DFT results

Q: What does DFT (r2SCAN) give for a (0001) slab of RuIr2Co2 intermetallic (about 10 Å thick (on the ordered crystal's own axes), with Cu for the outermost Ir)?
A: The net moment is 0.9 μB per atom.

Task: estimate the DFT (PBEsol) result for CeSeCl [P4/nmm].
Answer: net moment 0.3 μB per atom

Q: What does DFT (PBEsol) give for a (010) slab of MgNi5 intermetallic (about 11 Å thick, with Pt for the outermost Ni)?
A: The net moment is 0.2 μB per atom.

Task: estimate the DFT (r2SCAN) result for a (110)-oriented surface of RhCoZnSn intermetallic [F-43m] (8.6 Å film).
Answer: net moment 0.3 μB per atom

Q: What does hybrid DFT (HSE06) give for the (110) surface of Fe5PtPdNi3 [P4mm] (5.5 Å film)?
A: The net moment is 1.9 μB per atom.

Task: estimate the HSE12s result for a (10-10)-oriented surface of NbMnAs (niobium manganese arsenide) [P-62m] (11.1 Å film) (remark: not the ground state).
Answer: net moment 1.1 μB per atom

Q: What does HISS give for K2MnCl4Br2 (101) [I4/mmm] (22.6 Å film)?
A: The net moment is 0.3 μB per atom.

Q: What does hybrid DFT (HSE06) give for a (110) slab of MnPt2Al intermetallic (about 12 Å thick, with In for the outermost Al)?
A: The net moment is 1.1 μB per atom.